DFT results

r2SCAN+rVV10 gives Ce-doped polar orthorhombic Hf0.5Zr0.5O2 (Pca2₁) with Ce on 6.25% of cation sites (polar-phase (001) in-plane lattice, ε_∥ = -1%, this phase in its lowest-energy epitaxial orientation, single quasirandom Hf15Zr15Ce2O64 supercell) (remark: not checked against measurements) a shortest cell edge in the pseudocubic setting of 5.016 Å, an intermediate edge length of the pseudocubic cell of 5.126 Å and a maximum pseudocubic lattice parameter of 5.218 Å. ωB97X-D3(BJ) predicts that the product adduct of Si(OCH3)2(CH2CH2CH3)(OSiH2OSiH2OH) and CH3OH resulting from the gas-phase reaction between Si(OCH3)3(CH2CH2CH3) and HOSiH2OSiH2OH (singlet; path: proton relay through the neighboring OH; second reactant: a molecular model of a pair of neighbouring silanols; surface modeled: silica) has a scissile Si–O bond distance of 3.84 Å, a Si-O MBO (bond broken on reaction) of 0.00, a H-O distance (shorter bond that the reaction breaks) of 3.17 Å, a H-O Mayer bond order (shorter bond that the reaction breaks) of 0.00, a H-O distance (longer bond that the reaction breaks) of 3.80 Å and a H-O Mayer bond order (longer bond that the reaction breaks) of 0.00. HSE06-D3(BJ)//r2SCAN+rVV10 with a CCSD(T) cluster correction predicts that the etch step (*O)2SiF2 + H2O(g) + H2O(g) → (*O)SiF2(OH) + *OH + H2O(g) (H2O breaking the Si-O back bond, with a second H2O as the proton's relay) on hydroxylated α-quartz SiO2(0001) (9.7 geminal silanols/nm²) (computational cell spanning 1.44 nm² in the surface plane) (remark: not checked against measurements; a better way to the gas may need less) has a desorption energy E_des of the volatile product of 0.56 eV. DFT (r2SCAN) gives Ru substituting for Al at the coincidence interface of RuAl(110) with N-terminated TiN(111) (single antisite per 1.64 nm², domain-matched 13:21 in surface cells, rotated 11.3°, residual strain of 1.7% and -1.2% in the TiN) (remark: not checked against measurements; an idealized interface, with no sites tried inside the TiN) a segregation energy at the most stable site, relative to a substitutional site in bulk RuAl (negative = favorable segregation) of -0.12 eV. scalar-relativistic LDA predicts that an isolated Ag⁰–Ag⁰ atom pair (ΔE = E_pair − ΣE_atom, lowest electronic state identified) (remark: not checked against measurements) has an interaction energy at a separation of 2.4 Å of -2.269 eV. optB88-vdW//rev-vdW-DF2 predicts that the reaction cyclo[C(CH2CH3)(O)CHCHCHCH]* → (EtCp)* + O* on Mo(110) (remark: not checked against measurements) has a Δ_rE for separately adsorbed species of -1.56 eV. RPBE on r2SCAN+rVV10 geometries gives a shorted metal-ferroelectric-metal structure of Pca2_1 Hf0.5Zr0.5O2(001) with C-terminated TiC(111) as top and bottom electrodes (8 cation planes thick, ordered alloy, rock-salt TiC strained to fit the film, single domain, polarization counted from cubic fluorite) (remark: the same calculation in r2SCAN+rVV10 missed its lab check; an electrode reconstructed; an interface reacted; includes any change in the interface's bonding) a ΔΦ_B for electrons (P away from electrode − P toward electrode) of -0.22 eV. PBEsol ΔSCF on r2SCAN+rVV10 geometries predicts that a surface Al atom (bonded to 3 O, and to N of the adsorbate; 0.3 Å above the adsorbate-free surface's top heavy atom; one of 2 alike) beside intact adsorbed SiMe2(NMe2)2 on bare α-Al2O3(0001) (coverage 0.73 per nm²) (remark: its lab check passed, but had no case like this; at best metastable, as a reacted form is lower) has an Al 2p3/2 relative binding energy (substrate line set to zero) of -0.29 eV. DFT-PBEsol gives Ta_Ga in gallium(III) arsenide (uncharged, 2 unpaired e⁻) (remark: from a small supercell, whose images affect the defect strongly) a diagonal element of the isotropic on-site force-constant matrix of Ta of 15.8 eV/Å². r2SCAN-D4//ωB97X-D3(BJ) predicts that the reaction POCl3(g) → PCl3(g) + O(g) (remark: not checked against measurements) has a 0 K bond dissociation energy of 5.34 eV. rev-vdW-DF2 gives the reaction CH2C(CH)N* → CHC(CH)N* + H* on Si-terminated CoSi2(111) a stretched C-H bond length in the TS geometry (bond breaking) of 1.75 Å, a magnitude of the imaginary vibrational wavenumber at the saddle point, slab kept rigid of 673 cm^-1, a net Bader charge of the adsorbate at the transition state of -2.57 e and a change in forward activation energy on including zero-point energy of -0.18 eV. ωB97X-D3(BJ) predicts that gaseous IrCl3⁺ (doublet, cation of: iridium trichloride) (remark: a ground state's spin is unsure) has a net atomic charge of iridium in the Hirshfeld scheme of 0.46 e, a lowest net atomic charge on Cl from Hirshfeld population analysis of 0.15 e, a max. Hirshfeld charge on one Cl atom of 0.20 e, a Hirshfeld atomic spin population of iridium of 0.70, a lowest Hirshfeld spin population among the chlorine atoms of -0.02 and a highest chlorine atomic spin population (Hirshfeld) of 0.16. optB88-vdW//r2SCAN+rVV10 gives MoO2Cl2 adsorbed on a full inhibitor layer of acetic acid (bound by AcOH → C2H3O2* + ½ H2; 6.8 per nm²) on bare Co(0001) slab (cell footprint 1.47 nm²) (remark: not checked against measurements; the adsorbed precursor is ionized, so this holds only at about one per cell) a molecular ΔE_ads (negative for binding) of -0.74 eV. hybrid DFT (HSE06) gives C on O's site next to Si on Hf's site in monoclinic HfO2 (P21/c) (charge +3, spin 1/2, on the O site with 3 Hf at a mean 2.08 Å, about C1 symmetry, nucleus: C with 2 O at 1.33 to 1.38 Å, 1 Si at 1.84 Å and 1 Hf at 2.71 Å, part of the defect and with the most spin) a principal ¹³C hyperfine coupling constant of smallest magnitude of 65.8 MHz, a ¹³C hyperfine principal value A_2 (intermediate in magnitude) of 66.8 MHz, a largest-magnitude principal component of the carbon-13 HFC tensor of 232 MHz and a part of the ¹³C hyperfine constant a_iso due to core-electron spin polarization of -60.9 MHz. harmonic transition-state theory on RPBE//rev-vdW-DF2 gives decomposition of adsorbed CH3N(C)CH2C(CH)O to adsorbed CH3N(C)CH2CO and adsorbed CH on the Ni(111) surface a log10 of the rate constant of the forward reaction in s⁻¹ at 200 °C of 6.8, a log10 of the rate constant of the forward reaction in s⁻¹ at 300 °C of 8.0, a log10 of the rate constant of the forward reaction in s⁻¹ at 400 °C of 8.8 and a lg(k_rev/s⁻¹) at 300 °C, site-normalised, unit coverages of 6.3. DFT (r2SCAN) gives an O atom (bonded to 2 In and 1 Ga; 3.78 Å from the defect) at interstitial H (charge -1; as H on metal; nearest metals Ga at 1.6 Å, In at 2.7 Å, Ga at 2.7 Å, Ga at 2.9 Å and Zn at 2.9 Å) in low-density amorphous InGaZnO4 (5.24 g/cm³) (remark: such values missed their lab check; a learned potential made the glass; usually not the lowest form at this charge) a NQCC C_Q for ¹⁷O of 3.28 MHz and an asymmetry parameter of the nuclear quadrupole interaction of 0.32. r2SCAN-D4//ωB97X-D3(BJ) gives the gas-phase dissociative electron attachment e⁻ + CH3Br → CH2Br⁻ + H (remark: not checked against measurements) a 0 K thermochemical limit for the reaction of 3.34 eV. r2SCAN+rVV10 gives an O atom (bonded to O, and to Ti of the surface; one of 2 alike) of intact adsorbed O2 on bare TiN(100) (coverage 0.86 per nm²) a bond length d(O-O) of 1.41 Å, a distance from adsorbate O to the bonded surface Ti atom of 1.91 Å and a Δz above the uppermost heavy atom of the adsorbate-free surface of 1.9 Å. DFT (r2SCAN) gives an O atom (bonded to 2 Ga and 2 Zn; 3.93 Å from the defect) at an O vacancy (charge 0; the missing O was bonded to 1 Ga and 2 Zn; nearest metals Ga at 1.6 Å, Zn at 1.7 Å, Zn at 1.8 Å, In at 3.0 Å and Ga at 3.4 Å) in amorphous 5:1:3 indium-gallium-zinc oxide (remark: not checked against measurements; a learned potential made the glass; with the core hole its sign may differ) an initial-state chemical shift of the O 1s binding energy from its mean in the defect-free film of 0.71 eV and an initial-state oxygen 1s core-electron binding energy minus that of the same atom without the defect of -0.04 eV. r2SCAN ΔSCF on r2SCAN+rVV10 geometries gives a surface Ru atom (bonded to 6 Al and 4 Ru, and to C and O of the adsorbate; 0.1 Å above the adsorbate-free surface's top heavy atom; one of 3 alike) beside intact adsorbed Mo(CO)6 on clean RuAl(110) surface (surface coverage 1.00 nm⁻²) (remark: its lab check passed, but had no case like this; its calibration, in a metal, may not carry over; at best metastable, as a reacted form is lower) a Ru 3d5/2 core-level binding energy (CLBE, Fermi-level reference, aligned to one measured peak) of 278.95 eV. DFT (r2SCAN) predicts that a Ge dangling bond (backed by two Si and one Ge) near the interface of SiO2 on relaxed Si0.25Ge0.75(001) (1.4 Å into the Si0.25Ge0.75 from interface 1, total charge 0, reaction: Ge• + H2O → Ge-OH + H) (remark: one path at one site in one model; the released atom ends up bonded, not free; not checked against measurements) has a forward energy barrier of 1.46 eV, a reverse energy barrier of 0.96 eV and a reaction energy (negative = exothermic) of 0.50 eV. r2SCAN+rVV10 gives Fe_Ga in gallium(III) antimonide a distance between Fe and its nearest neighbor Sb in the -1 charge state of 2.58 Å and a displacement of Fe from the lattice site in charge state -1 of 0.09 Å. ωB97X-D3(BJ) gives the gas-phase ligand exchange Rh(CH2CHCHCH2)Cp + Al(CH3)3 → Rh(CH2CHCHCH2)(CH3) + Al(CH3)2Cp a ΔS_TS (298 K, 1 bar, singlet, step 1 of 2, vs. separated reactants) of -200.0 J/(mol K) and a ΔE_ZPE (separated reactants → transition state of singlet step 1 of 2) of 5.3 kJ/mol. HSE06+rVV10 on r2SCAN+rVV10 geometries predicts that one Y atom on free-standing pristine monolayer 1H-WS2 (remark: the same calculation in r2SCAN+rVV10 missed its lab check) has a binding energy at the most stable site, relative to the free atom (positive = bound) of 1.84 eV and an energy at the penetration transition state, referenced to the free atom of 3.06 eV. LDA on r2SCAN geometries gives the I1 stacking fault on (0001) in titanium (P63/mmc, hexagonal) (3% tensile strain normal to the plane, including the work done against the constant normal stress) (remark: not checked against measurements) a planar fault energy of 176 mJ/m². DFT-PBEsol predicts that perovskite CaZrO3 ((001) film at +3% biaxial strain, space group Cc, pseudocubic axes a ≤ b, single domain at 0 K and fixed strain) (remark: not checked against measurements) has a minimum eigenvalue of the total (electronic + ionic) dielectric tensor of 21.9, an intermediate principal static dielectric constant of 25.1 and a largest principal static dielectric constant of 28.9. a collision-limit estimate on ωB97M(2)//PBE0-D3(BJ) predicts that the gas-phase reaction RuBr → Ru + Br (remark: not checked against measurements; spin-orbit coupling is treated only roughly) has a log10 of the upper limit to the high-pressure-limit rate constant (s⁻¹) at 200 °C of -18.7, a log10 of the upper limit to the high-pressure-limit rate constant (s⁻¹) at 300 °C of -12.9 and a log10 of the upper limit to the high-pressure-limit rate constant (s⁻¹) at 400 °C of -8.8. DLPNO-CCSD(T)/CBS//B3LYP-D4 plus ωB97M-V/SMD solvation predicts that the aqueous cleavage of the Si-Cl bond of Si(OSiH3)(OH)2-Cl (a cluster model of SiO2 with leftover Cl) by water (helped by HF) (3 additional explicit water molecules, 1 M etchant, associative mechanism) (remark: this method missed its lab check; the change with temperature is unreliable) has a log₁₀(k_TST/s⁻¹) per bond (80 °C, [etchant] = 1 M) of 3.1. scalar-relativistic r2SCAN predicts that a neutral K atom interacting with a neutral Zn atom in vacuum (unrestricted formalism, lowest electronic state obtained) has a 2M_S at R = 0.2 Å of 5, a 2M_S at R = 0.25 Å of 1, a 2M_S at R = 0.3 Å of 1, a 2M_S at R = 0.35 Å of 1, a 2M_S at R = 0.4 Å of 1 and a 2M_S at R = 0.45 Å of 1. rev-vdW-DF2 predicts that the surface reaction RuO(OH)* + H* ⟶ RuO* + H2O* on the Ru(0001) slab (remark: the saddle is only one stage's, and another may be higher; DFT didn't follow the whole path; the saddle is mainly another motion than the bond's breaking) has a stretched Ru-O bond length in the TS geometry (bond breaking) of 3.44 Å, a transition-state O–H distance for the bond being formed of 0.98 Å, a magnitude of the imaginary vibrational wavenumber at the saddle point, slab kept rigid of 154 cm^-1, a net Bader charge of the adsorbate at the transition state of -0.49 e and a change in forward activation energy on including zero-point energy of 0.09 eV. hybrid DFT (HSE06) gives nitrogen substituting for oxygen in amorphous indium gallium zinc oxide (In:Ga:Zn = 2:3:1) (6-site mean, nearest neighbours of the replaced O: 1 In, 2 Ga) (remark: a learned potential made the glass; not checked against measurements, and a related check on crystals missed; a single hole may be bound too weakly) a transition level ε(0/+) measured down from the CBM of 1.09 eV, a transition level ε(-/0) measured down from the CBM of 1.08 eV, a transition level ε(0/+) measured from the VBM of 1.57 eV and a transition level ε(-/0) measured from the VBM of 1.58 eV. optB88-vdW//rev-vdW-DF2 gives the reaction TaCl5* + Si* → TaCl4* + SiCl* on Si-terminated TaSi2(10-12) (remark: this method puts whole depositions too far uphill) a Δ_rE for separately adsorbed species of -0.21 eV.